Computed values

Q: What does r2SCAN+rVV10 give for the reaction O-H* + (O)2Zr(C5H5)(NMe2)* → (O)3Zr(C5H5)* + HNMe2 (later ligand exchange; following O-H* + ZrCp(NMe2)3 → O-Zr(C5H5)(NMe2)2* + HNMe2 and then O-H* + O-Zr(C5H5)(NMe2)2* → (O)2Zr(C5H5)(NMe2)* + HNMe2; the grafted Zr is bonded to three O of the surface) on monoclinic HfO₂(001) hydroxylated to 7.6 bridging OH/nm² (computational cell spanning 1.06 nm^2)?
A: The TS partial charge on the reacting O atom (Hirshfeld partitioning) is -0.39 e, the TS partial charge on the reacting H atom (Hirshfeld partitioning) is 0.07 e, the TS partial charge on the reacting Zr atom (Hirshfeld partitioning) is 0.96 e, the TS partial charge on the reacting N atom (Hirshfeld partitioning) is -0.21 e and the post-reaction HOMO level of the slab relative to E_vac (any gaseous by-product removed) is -5.88 eV.